DFT results

formula  method  singlet TS entropy with respect to the isolated reactants (step 1 of 2, 298 K, 1 bar) [J/(mol K)]  zero-point part of the activation enthalpy with respect to the separated reactants in step 1 of the 2-step singlet mechanism [kJ/mol]
gas-phase oxygen atom transfer reaction Ir(CH2CHCH2)(CO)2 + N2O → IrO(CH2CHCH2)(CO)2 + N2  ωB97X-D3(BJ)  -126.2  -7.6